DFT results

[r2SCAN+D3(BJ)] MgO6Sn2Zn (space group R3, rhombohedral) (remark: doubtful: it includes the strain energy of another functional's geometry): E_form = -2.1 eV atom⁻¹
[EAM (force field)] Ag: compression modulus = 104 GPa [expt.: bulk modulus 100 GPa (fcc)]
[DFT-PBEsol] CsF4KMn (space group I4mm, tetragonal): mass density = 3.966 g/cm³, average nearest-neighbor distance ⟨d_NN⟩ = 2.304 Å, cell parameter a = 4.265 Å, unit-cell parameter c = 13.94 Å, ⟨d⟩ from the Cs site to its 9 NNs = 3.013 Å
[DFT-r2SCAN] Cr3MoN2 (space group Imm2, orthorhombic) (remark: doubtful: it includes the strain energy of another functional's geometry): E_form = -0.2 eV atom⁻¹
[DFT-PBE] CoO2Pt (space group R-3m, rhombohedral) (remark: doubtful: it includes the strain energy of another functional's geometry): E_form = -0.8 eV atom⁻¹
[DFT-PBEsol] hcp Cu (space group P63/mmc, hexagonal), +2.4% biaxial strain in the (11-20) plane, other dimensions held (remark: doubtful): E_strain = 13.42 meV per atom
[DFT (LDA)] KI (space group Pm-3m): polycrystalline Poisson's ratio ν (Hill average) = 0.285 [expt.: KI (Fm-3m): Poisson's ratio 0.3]
[MACE-MPA-0 (machine-learned potential)] Si4CSn3 (space group Pm): E_form = 0.3 eV atom⁻¹
[DFT-r2SCAN] Na2H3CO4F (space group P21/m, monoclinic), -2% biaxial strain in the (010) plane: distance from sodium to the furthest atom in its first coordination sphere = 2.427 Å, ε_zz (z normal to the (010) plane) = 1.214 %
[DFT-PBE] pyrochlore Hf2O7Y2, +1% uniaxial strain along [110], other dimensions held: E_strain = 1.029 meV per atom, uniaxial stress σ (positive in tension) = 2.838 GPa
[HSEsol] MnNb4S8 (space group P63/mmc, hexagonal) (remark: not the ground state): maximum spin magnetic moment on a single atom = 3.908 Bohr magnetons [expt.: Mn0.25NbS2 (alloy): ordered moment 3.4 μB (for Mn, 4.2 K)]
[DFT-r2SCAN] GeO8Ti3 (space group P312, trigonal) (remark: doubtful: the cells may differ in a second way, such as a distortion that only some of them made, so their differences needn't come from the stated change): hole effective mass m_h* harmonically averaged over directions = 2.452 m0